Calculated properties

Formula  Symmetry  Case  Functional  Result
NbSi$_3$C$_2$Ge$_2$  Amm2  external pressure of 2.5 GPa  DFT-PBEsol  unit-cell parameter a 3.649 angstrom; unit cell dimension b 6.077 angstrom; lattice parameter c 11.03 angstrom; density 4.704 g/cm³; ⟨d$_{NN}$⟩ 2.023 angstrom; minimum first-shell coordination distance d$_{min}$ of Ge 2.376 angstrom
Hf$_3$Nb$_2$C$_5$  R-3m  under biaxial strain of +2.4% in the (0001) plane  DFT (LDA)  unit-cell parameter a 3.271 angstrom; lattice parameter c 38.55 angstrom; density 10.89 g/cm³; ⟨d$_{NN}$⟩ 2.278 angstrom; minimum first-shell coordination distance d$_{min}$ of Nb 2.249 angstrom; longest Nb–X distance (X = first-shell neighbor) 2.271 angstrom
Ga$_3$TeS$_2$  -  ultrathin sheet, +0.75% in-plane uniaxial strain perpendicular to the shortest lattice vector  DFT-PBE  unit-cell parameter a 3.812 angstrom; unit cell dimension b 19.81 angstrom; ⟨d$_{NN}$⟩ 2.431 angstrom; separation of the outermost nuclei along the surface normal 5.353 angstrom; minimum first-shell coordination distance d$_{min}$ of S 2.374 angstrom; longest S–X distance (X = first-shell neighbor) 2.411 angstrom
Pb$_3$ZrTi$_2$O$_9$  P4mm  under biaxial strain of -0.75% in the (001) plane  DFT-PBE  unit-cell parameter a 3.894 angstrom; lattice parameter c 14.29 angstrom; density 7.299 g/cm³; ⟨d$_{NN}$⟩ 2.034 angstrom; minimum first-shell coordination distance d$_{min}$ of Zr 1.932 angstrom; longest Zr–X distance (X = first-shell neighbor) 2.070 angstrom